{"formula": "Ti6Sr2O13", "sg": "C2/m", "xc": "DFT-r2SCAN", "heat of formation [eV atom⁻¹]": -3.35}
{"formula": "KSbO2", "sg": "C2/c", "xc": "DFT-r2SCAN", "heat of formation [eV atom⁻¹]": -1.65}
{"formula": "ZnNa2Br4", "sg": "Pnma", "xc": "r²SCAN+rVV10", "heat of formation [eV atom⁻¹]": -1.46}
{"formula": "PdTh2", "sg": "I4/mcm", "xc": "DFT-r2SCAN", "heat of formation [eV atom⁻¹]": -0.51}